Calculated properties

We ran r²SCAN on the (1 1 0) surface of tetragonal Ta8Nb (space group I4/mmm) (d_slab = 7.0 Å) and found that its mean distance to the nearest neighbour is 2.797 Å, its distance between the film's outermost nuclei is 4.542 Å and its shortest distance between two atoms is 2.772 Å.

We ran SCAN+rVV10 on the (1 1 0) surface of tetragonal SrPdTe (space group I4_1md) (d_slab = 18.8 Å) and found that its ionization energy is 3.7 eV.

We ran PBEsol on tungsten on the niobium site (WNb) (next to 2 Cu and 12 Nb) in tetragonal Nb3Cu2 (space group I4/mmm) (1-in-15 replacement) and found that its substitution energy is -0.1 eV.

When the (0 1 0) surface of monoclinic GaAlS2Se (space group Cm) (d_slab = 7.5 Å) is calculated with r2SCAN+rVV10, the ionization energy is 6.3 eV.

We ran r2SCAN+D3(BJ) on orthorhombic Sc2TiO5 (space group Cmcm) and found that its formation energy is -3.7 eV/atom.

We ran PBEsol on the (1 1 0) surface of tetragonal HfZrAuAg (space group P4mm) (d_slab = 12.2 Å) and found that its computed band gap is 0.0 eV.

When rhombohedral Ca2Rh3Zn (space group R-3m) is calculated with HLE17, the density of states within about 0.4 eV of the Fermi level is 0.651 states/eV per atom.

When hexagonal Na3Sr3P2Sb (space group P-62m) is calculated with MACE-MPA-0+D3(BJ) (machine-learned potential), the shear modulus (Hill average) is 26.00 GPa, the Young's modulus (Hill average) is 64.17 GPa, the elastic constant C11 is 73.99 GPa, the elastic constant C12 is 20.58 GPa, the elastic constant C13 is 24.42 GPa and the elastic constant C33 is 75.06 GPa.

When the (100) surface of Zr2AuGe2 (space group P4/mbm) (3.4 Å film) is calculated with PET-OMat-S (machine-learned potential), the surface energy is 1.3 J/m2.

When the (10-10) surface of trigonal ZrNbAlC (space group P-3m1) (d_slab = 8.3 Å) is calculated with r2SCAN+rVV10+SOC, the surface energy is 2.7 J/m2.

We ran optB86b-vdW on a neutral fluorine vacancy (VF) in trigonal RbLiPdF6 (space group P312) (27 atoms/cell) and found that its net spin moment of the cell is 1 μB and its largest spin moment on one atom is 0.608 μB.

We ran PBEsol on a neutral cobalt vacancy (VCo) (next to 6 Co, 3 Ni and 3 Pd) in hexagonal Co3PdNi2 (space group P-6m2) (54-site supercell, all Δμ = 0 relative to the elemental phases) and found that its formation energy is 1.6 eV.

We ran PBEsol on monoclinic BaGdCl5 (space group C2/c) and found that its lattice constant a is 5.445 Å, its lattice constant b is 19.09 Å and its lattice constant c is 6.756 Å.

We ran HSE06 on a (010) film of Fe2CoPt3 (film thickness ca. 11 Å, Miller indices {110} in the underlying tetragonal lattice, Cu substitution at the outermost Fe positions) and found that its net magnetic moment is 1.4 μB/atom.

When the (11-20) surface of hexagonal ScInS2 (space group P6_3/mmc) (d_slab = 3.7 Å) is calculated with PBEsol, the ionization energy is 5.4 eV.

When Y2Pt2Pd4B (space group I4/mmm) is calculated with r²SCAN, the density of states within about 0.4 eV of the Fermi level is 0.338 states/eV per atom.